Calculated properties

[PBEsol] β-Si₃N₄(0001) with NH₂ and NH coverages of 6.0 and 6.0 nm⁻², band of the bend of NH bonded to two Si (the lower in wavenumber of 2 such; one mode per cell) at the reacting site after the step N-H* + SiMe2(NMe2)2 → N-SiMe(NMe2)2* + CH4, 1.5 nm² surface cell (remark: not checked against measurements; the product may have lower forms; rough, from few k-points): infrared band strength per cell, summed over the two in-plane axes = 19 km/mol
[RPBE//rev-vdW-DF2] WI₂* → WI* + I* on the Si-terminated tetragonal WSi₂(112) surface (remark: this method puts whole depositions too far uphill): energy change of the surface reaction, each species adsorbed on its own = -0.27 eV
[r2SCAN on r2SCAN+rVV10 geometries] hydroxylated monoclinic ZrO2(-111), with 4.5 bridging OH per nm², C atom (in C2F3O2; bonded to 2 O and C) of reacted CF3COOH (split into C2F3O2 (on Zr) and H (on O)), coverage 0.75 per nm² (remark: other products may be lower; less sure, as electrons probably drifted into a level that the hole pulls down): Bader atomic charge q(C) in the core-hole final state, hole charge counted = 0.58 e, adsorbate Bader electron gain in the core-hole state (overstates charge transfer) = 0.32
[B2GP-PLYP-D3(BJ)//ωB97X-D3(BJ)] gaseous Rh(C2H4)(CO)⁺, singlet, cation of: carbonyl(ethylene)rhodium (remark: a ground state's spin is unsure): singlet–triplet electronic energy gap (ET − ES) = 0.34 eV
[optB88-vdW//rev-vdW-DF2] reaction TiCpCl3* → Ti(cyclo[CCHCHCHCH])Cl3* + H* on Si-terminated C54-TiSi2(111) precovered with 7.3 CH3 per nm², supercell area of 1.36 nm² (remark: the same calculation in rev-vdW-DF2 missed its lab check on clean surfaces' barriers; the surface itself rearranges; the layer rearranges into a lower form than its reference; counts from the reactant's rearranged layer; the top may be too high, as its layer is in a higher form than the reactant's; may include a further rebuilding of the surface): forward activation barrier from the adsorbed reactant = 2.41 eV
[HISS] monoclinic HfO2 (P21/c), Na on Hf's site, net spin 0 μB at charge -1 and 1 μB at charge -2 (remark: one charge is never the lowest (negative U); such values missed their lab check): ΔE_rel at q = -2, initial geometry q = -1 = 4.95 eV
[r2SCAN+rVV10] originally bare (0001) face of alpha-Al₂O₃ after uptake of 7.3 HF molecules per square nanometer, 1.37 nm² supercell (remark: a rebuilt layer, which a real surface needn't reach): ⟨q_Bader⟩ before modification, lifted surface O bonded to 2 added H = -1.71 e, ⟨q_Bader⟩ after modification, lifted surface O bonded to 2 added H = -1.31 e, average pre-modification O–Al bond distance over the unbroken backbonds of lifted surface O coordinated to 2 added H = 1.687 Å, mean intact O–Al back-bond length after modification for a raised surface O atom bound to 2 added H = 1.893 Å
[ωB97M-V//ωB97X-D3(BJ)] gas-phase dissociation Ru(CO)4(OH2)⁻ (in loosely held pieces) → Ru(CO)3(OH2)⁻ (as loosely held pieces) + CO (remark: not checked against measurements): energy change on dissociation at 0 K = 1.66 eV
[HSE06-D3(BJ) on r2SCAN+rVV10 geometries] antiparallel bilayer of PtSe2 on HfS2 in AbC CbA stacking, bottom-up stacking notation, uppercase anions, strained into a commensurate 1×1 cell (remark: not checked against measurements): potential step (top vacuum minus bottom vacuum) = 71.8 mV
[r2SCAN-D4//ωB97X-D3(BJ)] the gas-phase dissociative electron attachment e⁻ + SiMe3Cl → SiMe3 + Cl⁻ (remark: not checked against measurements): thermodynamic threshold (T = 0 K) = 1.37 eV
[r2SCAN+rVV10] a 6-atom Ti cluster on Ir(111), lowest form found, unreacted with the surface (remark: this method missed its lab check; a larger cell may hold a lower, longer shape): binding energy per atom relative to isolated adatoms (positive = bound) = -0.54 eV, detachment energy of one atom to an isolated adatom = -0.81 eV, energy per metal atom referenced to the bulk phase of the metal = -1.02 eV, average binding energy per atom of the supported cluster, free-atom reference (positive = bound) = 5.89 eV, dissociation energy into adsorbed 4-atom and 2-atom clusters = -1.13 eV, dissociation energy into adsorbed 3-atom and 3-atom clusters = -1.35 eV
[rev-vdW-DF2] the reaction Mo((CH3)3CN)N* → Mo((CH3)3CN)* + N* on Mo/N-terminated β-Mo2N(001) (remark: this method puts whole depositions too far uphill; the program warned about an electronic state): energy change of the surface reaction, each species adsorbed on its own = 0.34 eV